First-principles data

transition-state theory on optB88-vdW//r2SCAN+rVV10 gives the reaction [C4H9S]* + Hf(MeCp)2Me2 → Me* + [C4H9S]Hf(MeCp)2Me (Hf(MeCp)2Me2 = dimethylbis(methylcyclopentadienyl)hafnium) at a full inhibitor layer of butanethiol (bound by BuSH → C4H9S* + ½ H2; 5.7 per nm²), less one molecule per cell, on Ru(0001) (clean surface) (1.57 nm² cell, gas at 10 Pa) (remark: not checked against measurements; from a constrained structure, not a true saddle; with estimated vibrations) a log10 of the first-order rate constant for reaction of the adsorbed species, in s⁻¹, at 250 °C of -31.4. transition-state theory on HSE06-D3(BJ)//r2SCAN+rVV10 gives the reaction O-H* + MoCl5 → O-MoCl4* + HCl at a full inhibitor layer of FC6H4NH2 (bound by FC6H4NH2 + OH* → C6H5NF* + H2O; 3.6 per nm²) on amorphous Al2O3 with 7.2 OH per nm² (1.11 nm² cell, gas at 10 Pa) (remark: not checked against measurements; from a constrained structure, not a true saddle; one patch of a glass that a learned potential made; the adsorbed precursor is ionized, so this holds only at about one per cell; the slab has a lower form; with estimated vibrations) a log10 of the first-order rate constant for reaction of the adsorbed species, in s⁻¹, at 400 °C of -5.6. transition-state theory on optB88-vdW//r2SCAN+rVV10 predicts that the reaction GeCl4 → GeCl3* + Cl* on Si0.5Ge0.5(100)-(2×1), with one H on each dimer atom (1.22 nm² cell, gas at 10 Pa) (remark: r2SCAN+rVV10 missed its lab check on sticking probabilities; one random arrangement of the alloy; other bonds change too; with estimated vibrations) has a log10 of the first-order rate constant for reaction of the adsorbed species, in s⁻¹, at 250 °C of -0.9. transition-state theory on HSE06-D3(BJ)//r2SCAN+rVV10 predicts that the reaction MoOCl4 → MoOCl3* + Cl* (opening one of the surface's Si-O bonds) on SiO$_{2}$(101) (α-cristobalite, 4.9 surface Cl/nm²) (1.63 nm² cell, gas at 10 Pa) (remark: r2SCAN+rVV10 missed its lab check on sticking probabilities; a lower path may exist; with estimated vibrations) has a log10 of the first-order rate constant for reaction of the adsorbed species, in s⁻¹, at 250 °C of -22.6. transition-state theory on optB88-vdW//r2SCAN+rVV10 predicts that the reaction Mo(C6H6)2 → Mo(C6H6)* + C6H6* at a full inhibitor layer of butanethiol (bound by BuSH → C4H9S* + ½ H2; 6.1 per nm²) on W(110) (clean surface) (1.48 nm² cell, gas at 10 Pa) (remark: not checked against measurements; from a constrained structure, not a true saddle; the inhibitors move aside, over an unknown barrier; with estimated vibrations) has a log10 of the first-order rate constant for reaction of the adsorbed species, in s⁻¹, at 250 °C of -77.6. transition-state theory on optB88-vdW//r2SCAN+rVV10 gives the reaction RuO4 → RuO3(H)* + O(H)* (in which its Ru-O bond parts, with what it took from the surface in brackets) on H-passivated 4H-SiC(0001) with one H atom per top-layer Si (0.98 nm² cell, gas at 10 Pa) (remark: r2SCAN+rVV10 missed its lab check on sticking probabilities; on the hexagonally stacked one of this polytype's two terraces) a log10 of the first-order rate constant for reaction of the adsorbed species, in s⁻¹, at 250 °C of 7.9. transition-state theory on ωB97M-V//r2SCAN+rVV10 gives the reaction MoO2Cl2 → MoO2Cl* + Cl* at a full inhibitor layer of acetylacetone (enol) (bound by Hacac + OH* → C5H7O2* + H2O; 3.3 per nm²), less one molecule per cell, on amorphous HfO$_{2}$ surface bearing 6.7 OH groups per nm² (1.19 nm² cell, gas at 10 Pa) (remark: not checked against measurements; from a constrained structure, not a true saddle; one patch of a glass that a learned potential made; the inhibitors move aside, over an unknown barrier; the top may be a constrained point on the way into the layer; the top of the way in, as none of the reaction's own was located; with estimated vibrations) a log10 of the first-order rate constant for reaction of the adsorbed species, in s⁻¹, at 400 °C of 4.7. transition-state theory on rev-vdW-DF2//r2SCAN+rVV10 predicts that the reaction [C4H9S]* + Ru(tmm)(CO)3 → [C4H9S]Ru(tmm)(CO)2* + CO (Ru(tmm)(CO)3 = tricarbonyl(trimethylenemethane)ruthenium) at a full inhibitor layer of butanethiol (bound by BuSH → C4H9S* + H*; 2.5 per nm²) on bare TiC(100) (1.21 nm² cell, gas at 10 Pa) (remark: not checked against measurements; a spectator ligand has slipped on or left its metal; from a constrained structure, not a true saddle; with estimated vibrations) has a log10 of the first-order rate constant for reaction of the adsorbed species, in s⁻¹, at 250 °C of -7.5.